Within DFT-r2SCAN, the (211) surface of pyrochlore LHO [Fd-3m] is found to have a surface energy per unit area of 1.85 J m-2.
The (11-26) surface of V₄Sr₇O₁₇ [R-3m] was studied in r2SCAN+rVV10 (remark: perhaps lowered by a distortion), where its surface energy per unit area equals 0.76 J m-2.
Within DFT (LDA), the (021) surface of NiLa₂C [Cmcm] (nonmagnetic calculation) is found to have a surface energy per unit area of 1.03 J m-2.
Within DFT-r2SCAN, the (010) surface of Ca2NbO4 [Pbca] is found to have a surface energy per unit area of 0.94 J m-2.